Task: estimate the r²SCAN+rVV10 result for Ag2PdGeSe4 (space group I-4, No. 82) (remark: elastically unstable).
Answer: elastic stiffness C16 -5.4 GPa

Task: estimate the r²SCAN+U+rVV10 result for FeSn2O2Cl2 (space group C2/m, No. 12).
Answer: elastic stiffness C46 -2.5 GPa

Task: estimate the r²SCAN result for K6Na15Tl18H (space group Pm-3).
Answer: elastic stiffness C11 34.7 GPa, elastic stiffness C12 9.6 GPa and elastic stiffness C44 13.1 GPa

Q: What does r²SCAN give for ScIr3B2 (space group P6/mmm)?
A: The elastic stiffness C11 is 457 GPa, the elastic stiffness C12 is 169 GPa, the elastic stiffness C13 is 174 GPa, the elastic stiffness C33 is 512 GPa and the elastic stiffness C44 is 151 GPa.

Q: What does r²SCAN give for Ag2AlBO4 (space group I-4, No. 82)?
A: The elastic stiffness C16 is -4.0 GPa.

Q: What does r²SCAN give for Rh3Sb (space group Pm-3m, No. 221)?
A: The elastic stiffness C11 is 350 GPa, the elastic stiffness C12 is 165 GPa and the elastic stiffness C44 is 129 GPa.

Task: estimate the r²SCAN result for Y5TaN6 (space group C2/m, No. 12).
Answer: elastic stiffness C46 7.8 GPa

Task: estimate the r²SCAN+rVV10 result for C10H8Cl2Fe (space group C2/c).
Answer: elastic stiffness C11 26.4 GPa, elastic stiffness C12 5.9 GPa, elastic stiffness C13 9.5 GPa, elastic stiffness C22 37.8 GPa, elastic stiffness C23 4.2 GPa and elastic stiffness C33 24.7 GPa

Task: estimate the r²SCAN result for orthorhombic chrome carbide.
Answer: elastic stiffness C11 437 GPa, elastic stiffness C12 106 GPa, elastic stiffness C13 154 GPa, elastic stiffness C22 555 GPa, elastic stiffness C23 105 GPa and elastic stiffness C33 439 GPa

Q: What does r²SCAN give for Ta4Nb5 (space group P-3m1, No. 164)?
A: The elastic stiffness C11 is 254 GPa, the elastic stiffness C12 is 153 GPa, the elastic stiffness C13 is 162 GPa, the elastic stiffness C33 is 238 GPa, the elastic stiffness C44 is 53.0 GPa and the elastic stiffness C14 is 7.8 GPa.

Q: What does r²SCAN+U give for Ca2TiWO6 (space group P-1)?
A: The elastic stiffness C45 is -0.9 GPa, the elastic stiffness C46 is -0.1 GPa and the elastic stiffness C56 is -9.8 GPa.

Q: What does r²SCAN give for double perovskite strontium copper tungstate?
A: The elastic stiffness C16 is 3.5 GPa.

Task: estimate the r²SCAN result for SrMg2Al2N4 (space group Cm).
Answer: elastic stiffness C46 -0.6 GPa

Q: What does r²SCAN give for SrPb2Br6·5H2O (space group C2/c, No. 15)?
A: The elastic stiffness C46 is -0.7 GPa.

Q: What does r²SCAN give for Y3RuIn (space group Fmmm, No. 69)?
A: The elastic stiffness C11 is 145 GPa, the elastic stiffness C12 is 42.1 GPa, the elastic stiffness C13 is 45.5 GPa, the elastic stiffness C22 is 94.2 GPa, the elastic stiffness C23 is 36.5 GPa and the elastic stiffness C33 is 104 GPa.

Task: estimate the r²SCAN result for Ca3SnH2 (space group Cmcm).
Answer: elastic stiffness C44 33.1 GPa, elastic stiffness C55 40.7 GPa and elastic stiffness C66 24.8 GPa